Calculated properties

1. Ba3Ag2Au2In2 (Cm): PET-MAD-S 1.6 (machine-learned potential) formation enthalpy -0.57 eV atom⁻¹
2. Mg2Cd3Te5(100) surface (Imm2), d_slab = 9.2 Å: LDA electron affinity χ 4.00 eV